{"formula": "K2InGaH4", "sg": "Amm2", "xc": "SG4", "mean electron effective mass [electron masses]": 0.13}
{"formula": "ordered In₁.₅Ga₀.₅Te₅", "sg": "Cm", "xc": "LDA", "mean electron effective mass [electron masses]": 0.21}
{"formula": "CsRbIn2I6", "sg": "Cm", "xc": "AM05", "remark": "doubtful", "mean electron effective mass [electron masses]": 1.25}
{"formula": "Ca₂Bi₂AlBO₈", "sg": "Cm", "xc": "PBEsol+D3", "mean electron effective mass [electron masses]": 0.50}
{"formula": "Ga2Al2As3Sb", "sg": "R3m", "xc": "r²SCAN", "mean electron effective mass [electron masses]": 0.09}
{"formula": "BaSrSbF", "sg": "P4/nmm", "xc": "EV93", "mean electron effective mass [electron masses]": 1.11}
{"formula": "MgHgZn₃S₅", "sg": "R3m", "xc": "HSE06", "mean electron effective mass [electron masses]": 0.20}
{"formula": "Ca₃GaAsO₃", "sg": "P6₃/mmc", "xc": "r2SCAN+D4", "mean electron effective mass [electron masses]": 0.21}